Task: estimate the PBEsol ΔSCF on r2SCAN+rVV10 geometries result for a Hf atom (in Br2Hf; bonded to 2 Br, and to 2 O of the surface) of the adsorbed product of the step O-H* + O-HfBr3* → (O)2HfBr2* + HBr (earlier: HfBr4 binds at O-H and loses Br as HBr) on amorphous SiO2 with a surface OH density of 4.1 nm⁻² (coverage 0.69 × 10¹⁴ cm⁻²) (remark: its lab check passed, but had no case like this; one small patch, and a learned potential made the glass; the surface is metastable, as it has a lower form; its calibration, in a metal, may not carry over; the product may have lower forms; less sure for a transition metal in a compound).
Answer: Hf 4f7/2 binding energy (referenced to the vacuum level of the adsorbate-free surface, calibrated to one measured line) 22.77 eV

Q: What does PBEsol ΔSCF on r2SCAN+rVV10 geometries give for a surface Hf atom (bonded to 6 O, and to N of the adsorbate; 1.3 Å below the adsorbate-free surface's top heavy atom) beside reacted trisilylamine (split into SiH3 (on O) and H6NSi2 (on Hf)) on HfO2(-111) (monoclinic, clean surface) (coverage 0.76 × 10¹⁴ cm⁻²) (remark: its lab check passed, but had no case like this; its calibration, in a metal, may not carry over; other products may be lower; less sure for a transition metal in a compound)?
A: The Hf 4f7/2 binding energy (referenced to the vacuum level of the adsorbate-free surface, calibrated to one measured line) is 21.00 eV.